V2GaC [P63/mmc], -1.5% biaxial strain in the (0001) plane by optB86b-vdW => density of states N(E) averaged over approximately E_F ± 0.2 eV 0.587 states/eV per atom, strain energy 5.578 meV/atom, average in-plane stress (tensile positive) -5.043 GPa
SrZn2SnSi [I4mm], on the lattice of SrZn2GaSi by PBEsol => density of states N(E) averaged over approximately E_F ± 0.2 eV 0.298 states/eV per atom, ħω_p (directional average) 4.236 eV, Drude plasma frequency for light polarized in the basal plane 4.575 eV, c-axis Drude plasma frequency 3.460 eV, orientationally averaged ρλ figure of merit 21.82 10⁻¹⁶ Ω m², ρλ figure of merit for basal-plane transport 19.97 10⁻¹⁶ Ω m²
Y2Cu2Sn [Cmmm] by HSE06 => density of states N(E) averaged over approximately E_F ± 0.2 eV 0.558 states/eV per atom
Pb2 S2 Se2 Ti1 [Fmm2, no. 42], using the Cd2TiSe2S2 cell parameters by HISS => density of states N(E) averaged over approximately E_F ± 0.2 eV 0.049 states/eV per atom
C1 Ga1 Ta1 Ti1 [P-3m1, no. 164], (0001) plane strained biaxially by +3% by GAM => density of states N(E) averaged over approximately E_F ± 0.2 eV 0.307 states/eV per atom, strain energy 26.02 meV/atom, average in-plane stress (tensile positive) 9.939 GPa
In1 V2 [I4/mmm, no. 139], (001) biaxial strain, ε_∥ = -3%, ε_⊥ = 0 by LDA => density of states N(E) averaged over approximately E_F ± 0.2 eV 0.649 states/eV per atom, average electron speed at the Fermi level 3.693 10⁵ m/s, strain energy 36.69 meV/atom, average in-plane stress (tensile positive) -13.68 GPa
Hf1 Pd1 Sc2 [P4/mmm, no. 123], using the Sc2HfCu cell parameters by optB88-vdW => density of states N(E) averaged over approximately E_F ± 0.2 eV 1.229 states/eV per atom, average electron speed at the Fermi level 2.714 10⁵ m/s
Au1 Ca2 Cu1 P2 [P-6m2, no. 187], (10-10) biaxial strain, ε_∥ = +1%, ε_⊥ = 0 by PBEsol => density of states N(E) averaged over approximately E_F ± 0.2 eV 0.227 states/eV per atom, strain energy 2.082 meV/atom, average in-plane stress (tensile positive) 1.693 GPa